Computed values

Crystal & Space group & Method & Calculated maximum gap around the Fermi energy [eV] & Calculated energy separation between the highest filled and lowest empty states [eV] \\
\hline
sodium tantalum nitride NaTaN2 & #122 & revPBE0 & 4.563 & 4.563 \\